DFT results

compound & space group & system & functional & result \\
\hline
Sc3Ni6Zn2In & Immm & - & SevenNet-0 (machine-learned potential) & cell volume per atom 14 Å³ per atom \\
Ta$_{2}$Nb$_{2}$AsN$_{3}$ & Pmm2 & - & BEEF-vdW & cell volume per atom 13 Å³ per atom \\
TiRhCuGa & F$\bar{4}$3m & -2.4% biaxial strain in the (111) plane & DFT-r2SCAN & lowest optical-branch frequency at the BZ center (negative for an imaginary mode) 111.5 cm^-1 \\
SrMgZn$_{2}$Ge$_{2}$ & P$\bar{3}$m1 & -2.4% biaxial strain in the (0001) plane, other dimensions held & r2SCAN+rVV10 & calculated band gap E$_{g}$ 0.0 eV \\
ZrTe2S6 & C2/m & -2% biaxial strain in the (001) plane & HSE06+D3(BJ) & calculated band gap E$_{g}$ 1.2 eV \\
MgCdZn$_{2}$S$_{4}$ & I$\bar{4}$ & - & N12-SX & calculated band gap E$_{g}$ 3.4 eV \\
Ge$_{2}$Si$_{3}$C$_{3}$ & P3m1 & +1.5% shear strain between [11-20] and [1-100] & DFT-r2SCAN & average nearest-neighbor distance 1.985 Å; distance from silicon to the closest atom in its first coordination shell 1.893 Å; largest Si–ligand distance in the first coordination shell 2.334 Å \\
CsKNa$_{2}$Se$_{2}$ & P4mm & - & DFT-PBEsol & elastic stiffness c13 16.59 GPa; elastic stiffness c33 29.57 GPa; elastic stiffness c44 7.24 GPa; Poisson's ratio ν$_{H}$ in the Hill approximation 0.304; aggregate compressional wave velocity V$_{P}$ 3.143 km/s; polycrystalline transverse sound velocity 1.667 km/s \\